First-principles data

compound & space group & functional & mean electron effective mass [m_e] \\
\hline
C9H7AgN2 & P21 & r2SCAN+rVV10 & 2.60 \\
cubic Rb2PaI6 & Fm-3m & r2SCAN+rVV10 & 7.70 \\
(H3O)2KAlF6 & Pa-3 & r²SCAN & 0.57 \\
orthorhombic GaAlS3 & Pnma & r²SCAN & 0.56 \\
monoclinic K2Cd3O4 & C2/c & r²SCAN & 0.33 \\
hexagonal RbSnP & P6_3mc & r2SCAN+rVV10 & 0.19 \\
CoTi3V2(PO4)6 & P1 & r2SCAN+U & 16.00 \\
NiAu2GeO4 & P2/m & r2SCAN+U & 0.51 \\
monoclinic C11H14N2O7S & P2_1 & r2SCAN+rVV10 & 25.00 \\
monoclinic Hf3SnO8 & P2 & r²SCAN & 1.10 \\
tetragonal RbTlGeI4 & I4mm & r2SCAN+rVV10 & 0.18 \\
monoclinic K2NaBP2 & C2/m & r2SCAN+rVV10 & 1.50 \\
Cu2TiS3 & Cmc21 & r²SCAN & 1.10 \\
triclinic BaRuO4Cl & P-1 & r²SCAN & 6.90 \\
monoclinic Li3Ca2MoO6 & C2/m & r2SCAN+U & 20.00 \\
trigonal NaLaOsO6 & P312 & r²SCAN & 1.10 \\
monoclinic C6H8CdClO3P & C2/c & r2SCAN+rVV10 & 2.00 \\
monoclinic TlCrBr4 & C2/c & r2SCAN+U+rVV10 & 1.80 \\
monoclinic BiGaGeO5 & C2/c & r²SCAN & 0.94 \\
monoclinic Cu2Ga2Se7Cl8 & C2/c & r2SCAN+rVV10 & 3.50 \\
monoclinic Cs2RbVO4 & P2_1/m & r²SCAN & 2.20 \\
monoclinic C16H18BrNO4 & P2_1 & r2SCAN+rVV10 & 20.00 \\
Pb3GeBr6Cl2 & C2/m & r2SCAN+rVV10 & 0.42 \\
triclinic C26H34Ag2N10O6 & P-1 & r2SCAN+rVV10 & 7.50 \\